Compound & Space group & Functional & VRH shear modulus G [GPa] & Isotropic Young's modulus in the Voigt–Reuss–Hill (VRH) scheme [GPa] & Second-order elastic constant C$_{11}$ [GPa] & Second-order elastic constant C$_{12}$ [GPa] & Second-order elastic constant C$_{13}$ [GPa] & Second-order elastic constant C$_{33}$ [GPa] \\
\hline
U$_{2}$PN$_{2}$ & I4/mmm, #139 & MACE-MPA-0 (machine-learned potential) & 26.88 & 74.71 & 227.3 & 101.6 & 62.50 & 148.0 \\